Computed values

At the LAK on r²SCAN geometries level, an O atom (bonded to 2 Ga and 1 Zn at 1.83 to 1.96 Å) (the lower in coupling of 2 such) in non-crystalline In–Ga–Zn oxide with [In]:[Ga]:[Zn] = 1:3:2 (defect-free, quenched sample 7) (remark: such values missed their lab check; a learned potential made the glass) shows a NQCC C_Q for ¹⁷O of 4.26 MHz. According to r2SCAN meta-GGA, an O atom (bonded to 3 In and 1 Ga; 2.90 Å from the defect) at an O vacancy holding one H (charge +1; as H on metal; the missing O was bonded to 4 In; nearest metals In at 2.0 Å, In at 2.3 Å, In at 2.5 Å, In at 2.7 Å and In at 3.6 Å) in non-crystalline In–Ga–Zn oxide with [In]:[Ga]:[Zn] = 2:1:1 (remark: such values missed their lab check; a learned potential made the glass) has a NQCC C_Q for ¹⁷O of 2.55 MHz and a ηQ of 0.70. According to HSE06 on r²SCAN geometries, an O atom (bonded to 1 In, 1 Ga and 2 Zn; 2.77 Å from the defect) at interstitial H (charge -1; as a hydroxyl; nearest metals Zn at 2.4 Å, Zn at 2.6 Å, In at 2.8 Å, Zn at 3.2 Å and In at 3.3 Å) in amorphous InGaZnO4 of low density (5.53 g/cm³) (remark: such values missed their lab check; a learned potential made the glass; metals trap two of the electrons, and in HSE06 such forms are almost never as stable as charge +1; the sign means little, as η is near 1) has a NQCC C_Q for ¹⁷O of 2.12 MHz. At the r2SCAN meta-GGA level, an O atom (bonded to 2 In and 1 Ga; 3.07 Å from the defect) at interstitial H (charge -1; as H on metal; nearest metals In at 1.8 Å, Ga at 2.7 Å, In at 2.8 Å, Ga at 2.9 Å and Ga at 3.1 Å) in amorphous indium gallium oxide with an atomic In:Ga ratio of 1:1 (remark: such values missed their lab check; a learned potential made the glass; usually not the lowest form at this charge) shows a NQCC C_Q for ¹⁷O of 5.42 MHz and a ηQ of 0.30. At the HSE06 on r²SCAN geometries level, an O atom (bonded to 3 In; to 3 In and 1 Zn without the defect; 3.93 Å from the defect) at an O vacancy holding one H (charge +1; as H on metal; the missing O was bonded to 4 In; nearest metals In at 1.9 Å, In at 2.2 Å, In at 2.5 Å, Zn at 2.9 Å and In at 2.9 Å) in amorphous In-Zn oxide (In:Zn = 1:2) (remark: such values missed their lab check; a learned potential made the glass) shows a NQCC C_Q for ¹⁷O of 3.08 MHz. At the r2SCAN meta-GGA level, an O atom (bonded to 3 Ga; 3.93 Å from the defect) at an O vacancy holding two H (charge +2; as one H on metal and a hydroxyl; the missing O was bonded to 2 Ga and 2 Zn; nearest metals Ga at 1.8 Å, Zn at 2.2 Å, Ga at 2.3 Å, Zn at 2.5 Å and Ga at 3.2 Å) in amorphous gallium zinc oxide with an atomic Ga:Zn ratio of 5:1 (remark: such values missed their lab check; a learned potential made the glass) shows a NQCC C_Q for ¹⁷O of 4.35 MHz and a ηQ of 0.74. At the r²SCAN with semicore states level, an O atom (bonded to 4 In at 2.06 to 2.36 Å) in amorphous indium zinc oxide with an atomic In:Zn ratio of 5:1 (defect-free, quenched sample 2) (remark: such values missed their lab check; a learned potential made the glass) shows a NQCC C_Q for ¹⁷O of -2.38 MHz. At the LAK on r²SCAN geometries level, an O atom (bonded to 2 In and 2 Zn; 3.17 Å from the defect) at an O vacancy (charge 0; the missing O was bonded to 4 In; nearest metals In at 1.9 Å, In at 2.0 Å, In at 2.6 Å, In at 2.6 Å and In at 3.6 Å) in non-crystalline In–Ga–Zn oxide with [In]:[Ga]:[Zn] = 3:1:1 (remark: such values missed their lab check; a learned potential made the glass) shows a NQCC C_Q for ¹⁷O of -2.53 MHz.